DFT results

| crystal | case | method | remark | result |
|---|---|---|---|---|
| the reaction Mo(C2H4)Cl4* → MoCl4* + C2H4* on Mo(110) | - | harmonic transition-state theory on RPBE//rev-vdW-DF2 | no saddle was found on the path | base-10 logarithm of the forward reaction rate constant in s⁻¹ at 200 °C 13.0; base-10 logarithm of the forward reaction rate constant in s⁻¹ at 300 °C 13.1; base-10 logarithm of the forward reaction rate constant in s⁻¹ at 400 °C 13.1; common logarithm of the rate constant of the back reaction in s⁻¹ per site, at 300 °C and unit coverages 4.9 |
| RuF5* + H* → RuF4* + HF* on Ru(0001) | - | harmonic transition-state theory on RPBE//rev-vdW-DF2 | probably too high; only an estimate, as no saddle converged | log10 of the forward rate coefficient in s⁻¹ per surface site at 200 °C, for unit coverages of the reactants -2.5; log10 of the forward rate coefficient in s⁻¹ per surface site at 300 °C, for unit coverages of the reactants 0.3; log10 of the forward rate coefficient in s⁻¹ per surface site at 400 °C, for unit coverages of the reactants 2.3; common logarithm of the rate constant of the back reaction in s⁻¹ per site, at 300 °C and unit coverages 1.5 |
| reaction Rh(MeCp)* → Rh* + (MeCp)* on Rh(211) | - | harmonic transition-state theory on rev-vdW-DF2 | this method missed its lab check on barriers | base-10 logarithm of the forward reaction rate constant in s⁻¹ at 200 °C 7.5; base-10 logarithm of the forward reaction rate constant in s⁻¹ at 300 °C 8.3; base-10 logarithm of the forward reaction rate constant in s⁻¹ at 400 °C 8.9; common logarithm of the rate constant of the back reaction in s⁻¹ per site, at 300 °C and unit coverages 9.2 |
| the reaction Ti(CH3CH(CH2)CH3)CpCl2* → Ti(CH3C(CH2)CH3)CpCl2* + H* on Al-terminated γ-TiAl(110) | - | harmonic transition-state theory on optB88-vdW//rev-vdW-DF2 | the same calculation in rev-vdW-DF2 missed its lab check on barriers; the barrier may be too low, as DFT didn't follow the whole path; the barrier may be far too high, as the path may not begin at the reactant's lowest pose | base-10 logarithm of the forward reaction rate constant in s⁻¹ at 200 °C 4.2; base-10 logarithm of the forward reaction rate constant in s⁻¹ at 300 °C 5.7; base-10 logarithm of the forward reaction rate constant in s⁻¹ at 400 °C 6.8; common logarithm of the rate constant of the back reaction in s⁻¹ per site, at 300 °C and unit coverages 6.9 |
| H atom transfer from adsorbed SiH3F to the Si-terminated C54-TiSi2(111) surface, leaving SiH2F* | - | harmonic transition-state theory on RPBE//rev-vdW-DF2 | DFT didn't follow the whole path; the saddle is mainly another motion than the bond's breaking | base-10 logarithm of the forward reaction rate constant in s⁻¹ at 200 °C 9.5; base-10 logarithm of the forward reaction rate constant in s⁻¹ at 300 °C 10.1; base-10 logarithm of the forward reaction rate constant in s⁻¹ at 400 °C 10.5; common logarithm of the rate constant of the back reaction in s⁻¹ per site, at 300 °C and unit coverages 9.5; log10 of the reactive sticking probability at 300 °C -6.6 |
| the reaction HN(CH3)2* → N(CH3)2* + H* on W(110) | - | harmonic transition-state theory on optB88-vdW//rev-vdW-DF2 | the same calculation in rev-vdW-DF2 missed its lab check on barriers | base-10 logarithm of the forward reaction rate constant in s⁻¹ at 200 °C 6.4; base-10 logarithm of the forward reaction rate constant in s⁻¹ at 300 °C 7.6; base-10 logarithm of the forward reaction rate constant in s⁻¹ at 400 °C 8.5; common logarithm of the rate constant of the back reaction in s⁻¹ per site, at 300 °C and unit coverages 0.5; log10 of the reactive sticking probability at 300 °C 0.0 |
| elementary step *CNH → *CN + *H on tetragonal-phase MoSi2(110) with mixed Mo/Si termination | - | harmonic transition-state theory on rev-vdW-DF2 | this method missed its lab check on barriers | base-10 logarithm of the forward reaction rate constant in s⁻¹ at 200 °C 2.5; base-10 logarithm of the forward reaction rate constant in s⁻¹ at 300 °C 4.5; base-10 logarithm of the forward reaction rate constant in s⁻¹ at 400 °C 5.9; common logarithm of the rate constant of the back reaction in s⁻¹ per site, at 300 °C and unit coverages 5.1 |
| reaction IrF* + H* → Ir* + HF* on Ir(211) | - | harmonic transition-state theory on rev-vdW-DF2 | this method missed its lab check on barriers; the saddle is only one stage's, and another may be higher; DFT didn't follow the whole path | log10 of the forward rate coefficient in s⁻¹ per surface site at 200 °C, for unit coverages of the reactants -0.6; log10 of the forward rate coefficient in s⁻¹ per surface site at 300 °C, for unit coverages of the reactants 1.7; log10 of the forward rate coefficient in s⁻¹ per surface site at 400 °C, for unit coverages of the reactants 3.3; common logarithm of the rate constant of the back reaction in s⁻¹ per site, at 300 °C and unit coverages 12.3 |
| the reaction CH3C(CH2)NC(CH3)N* → CH3C(CH2)N* + CH3CN* on Cu(111) | - | harmonic transition-state theory on r2SCAN+rVV10//rev-vdW-DF2 | the same calculation in rev-vdW-DF2 missed its lab check on barriers | base-10 logarithm of the forward reaction rate constant in s⁻¹ at 200 °C 3.0; base-10 logarithm of the forward reaction rate constant in s⁻¹ at 300 °C 4.9; base-10 logarithm of the forward reaction rate constant in s⁻¹ at 400 °C 6.2; common logarithm of the rate constant of the back reaction in s⁻¹ per site, at 300 °C and unit coverages 7.7 |
| elementary step SiH2CH2CHCH2* + * → CH2CHCH2* + SiH2* on Si-terminated NiSi2(111) | - | harmonic transition-state theory on rev-vdW-DF2 | this method missed its lab check on barriers; no saddle, as the path falls straight to the products | base-10 logarithm of the forward reaction rate constant in s⁻¹ at 200 °C 3.6; base-10 logarithm of the forward reaction rate constant in s⁻¹ at 300 °C 5.4; base-10 logarithm of the forward reaction rate constant in s⁻¹ at 400 °C 6.7; common logarithm of the rate constant of the back reaction in s⁻¹ per site, at 300 °C and unit coverages 7.6 |
| reaction C2H5* → C2H4* + H* on Al-terminated θ-CuAl2(001) precovered with 4.1 C2H5 per nm² | 1.46 nm² cell | harmonic transition-state theory on rev-vdW-DF2 | this method missed its lab check on clean surfaces' barriers; the surface itself rearranges | base-10 logarithm of the forward reaction rate constant in s⁻¹ at 200 °C -0.2; base-10 logarithm of the forward reaction rate constant in s⁻¹ at 300 °C 2.1; base-10 logarithm of the forward reaction rate constant in s⁻¹ at 400 °C 3.8; common logarithm of the rate constant of the back reaction in s⁻¹ per site, at 300 °C and unit coverages 3.2 |
| elementary step CH2CCCCH2* → CH2CCCCH* + H* at the Co/Si-terminated (110) surface of CoSi2 | - | harmonic transition-state theory on optB88-vdW//rev-vdW-DF2 | the same calculation in rev-vdW-DF2 missed its lab check on barriers | base-10 logarithm of the forward reaction rate constant in s⁻¹ at 200 °C 6.8; base-10 logarithm of the forward reaction rate constant in s⁻¹ at 300 °C 7.8; base-10 logarithm of the forward reaction rate constant in s⁻¹ at 400 °C 8.6; common logarithm of the rate constant of the back reaction in s⁻¹ per site, at 300 °C and unit coverages 9.5; log10 of the reactive sticking probability at 300 °C 0.0 |